Crystal	Space group	Theory	Electronic relative permittivity εel provided to AMSET
Tl2MgSiTe4	I-42m	perturbation theory (r2SCAN)	9.3